Calculated properties

Compound	Symmetry	Case	Method	N(E) within ~0.2 eV of E_F [states/eV per atom]
La₄AuAg₂Ga	R3̄m, rhombohedral	(112̄0)-oriented surface, 7.9 Å thick film	DFT (r2SCAN)	0.920